According to r2SCAN+U, Ba2FeWO6 [P4mm] has a magnetic moment of 0.00 Bohr magnetons per atom. According to r²SCAN, LaPt2Pb [P63/mmc] has a magnetic moment of 0.00 Bohr magnetons per atom. According to r²SCAN, BaNiP2 [Cmcm] has a magnetic moment of 0.00 Bohr magnetons per atom. At the PBE level, ferberite (iron tungstate) shows a magnetic moment of 0.00 Bohr magnetons per atom.